Simulation summary

crystal & symmetry & method & result \\
\hline
hexagonal In1 Mg2 Ni1 & #194 & r²SCAN & ε″ (interband, 0.5 eV) 46; ε″ (interband, 0.75 eV) 18; ε″ (interband, 1 eV) 12; ε″ (interband, 1.25 eV) 16; ε″ (interband, 1.5 eV) 31; ε″ (interband, 2 eV) 19 \\
tetragonal Fr4 O10 Pa3 & #139 & r²SCAN & ε″ (interband, 3 eV) 0.00; ε″ (interband, 5 eV) 2.4 \\
ScZrZn6 & Amm2 & r²SCAN & ε″ (interband, 3 eV) 17; ε″ (interband, 5 eV) 12 \\
orthorhombic B1 Ni1 Pd1 & #43 & r²SCAN & ε″ (interband, 3 eV) 13; ε″ (interband, 5 eV) 8.4 \\
hexagonal Ag1 Au1 Ca2 P2 & #187 & r²SCAN & ε″ (interband, 0.5 eV) 9.6; ε″ (interband, 0.75 eV) 5.0; ε″ (interband, 1 eV) 4.3; ε″ (interband, 1.25 eV) 3.8; ε″ (interband, 1.5 eV) 3.6; ε″ (interband, 2 eV) 6.2 \\
cubic At6 Cs2 Pd1 & #225 & r2SCAN+rVV10 & ε″ (interband, 3 eV) 3.0; ε″ (interband, 5 eV) 0.98 \\
rhombohedral In3 La1 Te4 & #166 & r2SCAN+rVV10 & ε″ (interband, 0.5 eV) 17; ε″ (interband, 0.75 eV) 21; ε″ (interband, 1 eV) 14; ε″ (interband, 1.25 eV) 11; ε″ (interband, 1.5 eV) 11; ε″ (interband, 2 eV) 8.4 \\
Fe2CrAl & Fm-3m & r²SCAN & ε″ (interband, 3 eV) 18; ε″ (interband, 5 eV) 7.2 \\
orthorhombic P1 Ru1 Ta1 & #62 & r²SCAN & ε″ (interband, 3 eV) 21; ε″ (interband, 5 eV) 11 \\
monoclinic Co1 Hf2 & #12 & r²SCAN & ε″ (interband, 0.5 eV) 84; ε″ (interband, 0.75 eV) 47; ε″ (interband, 1 eV) 37; ε″ (interband, 1.25 eV) 33; ε″ (interband, 1.5 eV) 31; ε″ (interband, 2 eV) 24 \\
monoclinic Au2 Ca1 Ga3 & #12 & r²SCAN & ε″ (interband, 0.5 eV) 104; ε″ (interband, 0.75 eV) 71; ε″ (interband, 1 eV) 50; ε″ (interband, 1.25 eV) 35; ε″ (interband, 1.5 eV) 25; ε″ (interband, 2 eV) 23 \\
orthorhombic N1 Pd1 Zr2 & #63 & r²SCAN & ε″ (interband, 3 eV) 10; ε″ (interband, 5 eV) 8.5 \\
monoclinic P1 Te4 Zr4 & #12 & r2SCAN+rVV10 & ε″ (interband, 3 eV) 9.5; ε″ (interband, 5 eV) 10 \\
tetragonal Ga1 Ge7 Hf4 & #119 & r²SCAN & ε″ (interband, 3 eV) 22; ε″ (interband, 5 eV) 14 \\
6H-BaRuO3 & P63/mmc & r²SCAN & ε″ (interband, 3 eV) 2.5; ε″ (interband, 5 eV) 3.8 \\
hexagonal Pd3 Ti1 & #194 & r²SCAN & ε″ (interband, 3 eV) 26; ε″ (interband, 5 eV) 6.5 \\
tetragonal Ge1 Mg3 Rh4 & #123 & r²SCAN & ε″ (interband, 0.5 eV) 22; ε″ (interband, 0.75 eV) 20; ε″ (interband, 1 eV) 18; ε″ (interband, 1.25 eV) 17; ε″ (interband, 1.5 eV) 18; ε″ (interband, 2 eV) 18 \\
YPd5Ga & P4/mmm & r²SCAN & ε″ (interband, 0.5 eV) 14; ε″ (interband, 0.75 eV) 28; ε″ (interband, 1 eV) 23; ε″ (interband, 1.25 eV) 13; ε″ (interband, 1.5 eV) 12; ε″ (interband, 2 eV) 22 \\
hexagonal Al3 Ba3 Ga2 & #194 & r²SCAN & ε″ (interband, 0.5 eV) 23; ε″ (interband, 0.75 eV) 31; ε″ (interband, 1 eV) 29; ε″ (interband, 1.25 eV) 20; ε″ (interband, 1.5 eV) 25; ε″ (interband, 2 eV) 21 \\
orthorhombic Cu1 Hf1 Pt2 & #59 & r²SCAN & ε″ (interband, 3 eV) 16; ε″ (interband, 5 eV) 11 \\
La2RhCu3Sb4 & P-4m2 & r²SCAN & ε″ (interband, 0.5 eV) 66; ε″ (interband, 0.75 eV) 40; ε″ (interband, 1 eV) 25; ε″ (interband, 1.25 eV) 22; ε″ (interband, 1.5 eV) 20; ε″ (interband, 2 eV) 16 \\
monoclinic Ba1 Pt2 Sn2 & #11 & r²SCAN & ε″ (interband, 0.5 eV) 51; ε″ (interband, 0.75 eV) 50; ε″ (interband, 1 eV) 40; ε″ (interband, 1.25 eV) 32; ε″ (interband, 1.5 eV) 25; ε″ (interband, 2 eV) 15 \\
orthorhombic As1 Se1 Ti1 & #71 & r²SCAN & ε″ (interband, 0.5 eV) 30; ε″ (interband, 0.75 eV) 20; ε″ (interband, 1 eV) 16; ε″ (interband, 1.25 eV) 17; ε″ (interband, 1.5 eV) 32; ε″ (interband, 2 eV) 20 \\
tetragonal As2 Cu2 Mg1 & #139 & r²SCAN & ε″ (interband, 3 eV) 8.2; ε″ (interband, 5 eV) 7.6 \\